Calculated properties

Calculations on a neutral sulfur vacancy (V_S) (site 2 of 3) in monoclinic Ta₂PdS₆ [C2/m, #12] (27 atoms/cell) with LDA yield a DOS near EF (about ±0.4 eV) of 0.269 states/eV per atom.
Calculations on a neutral titanium vacancy (V_Ti) in cubic ZrTi₃N₄ [Pm3̄m, #221] (32 atoms/cell) with PBEsol yield a DOS near EF (about ±0.4 eV) of 0.407 states/eV per atom.
Calculations on a tin-for-silicon substitution (Sn_Si) (next to 9 Si, 2 Ta and 3 W) in orthorhombic Ta₂WSi₆ [C222, #21] (Sn doping level: 16.7%) with PBE yield a DOS near EF (about ±0.4 eV) of 0.270 states/eV per atom.
With PBEsol, we obtain for tetragonal CoCu [P4/mmm, #123] a DOS near EF (about ±0.4 eV) of 1.040 states/eV per atom, a spin polarization around the Fermi energy of -67.45 %, a highest spin moment of any atom of 1.635 μ_B, a Drude ħω_p (rms average over x, y and z) of 6.463 eV, an in-plane Drude plasma frequency of 6.476 eV and a Drude plasma energy ħω_p along the c axis of 6.439 eV.
With PBE, we obtain for tetragonal Ni₄AgCuSnSb [I4̄m2, #119] a DOS near EF (about ±0.4 eV) of 0.538 states/eV per atom.
With r2SCAN+rVV10, we obtain for rhombohedral PtTe [R3̄m, #166] a DOS near EF (about ±0.4 eV) of 0.443 states/eV per atom.
With PBEsol, we obtain for monoclinic Mn₂Fe₂Pt₅Ni₇ [P2, #3] a DOS near EF (about ±0.4 eV) of 0.892 states/eV per atom, a spin polarization around the Fermi energy of -15.71 %, a highest spin moment of any atom of 3.293 μ_B and a mixing energy relative to Fe₄Pt₅Ni₇ and Mn₄Pt₅Ni₇ in the Cmm2 structure of -4.654 meV per atom.
With TPSS, we obtain for TaNb3N4 [Pmm2] a DOS near EF (about ±0.4 eV) of 0.196 states/eV per atom.
With PBEsol, we obtain for orthorhombic zirconium diphosphide [Pnma, #62] a DOS near EF (about ±0.4 eV) of 0.186 states/eV per atom.
Calculations on Au substituting for Ag in B2 ScAg [Pm-3m] (1 in 16) with r2SCAN yield a DOS near EF (about ±0.4 eV) of 0.830 states/eV per atom.
Calculations on Sc substituting for Ta in HfTaNbC3 [P3m1] (1 in 4) with r2SCAN yield a DOS near EF (about ±0.4 eV) of 0.242 states/eV per atom.
With r2SCAN, we obtain for tetragonal Sc₅MnAl₂C₂ [I4/mmm, #139] a DOS near EF (about ±0.4 eV) of 0.335 states/eV per atom, a spin polarization around the Fermi energy of 16.85 % and a highest spin moment of any atom of 3.692 μ_B.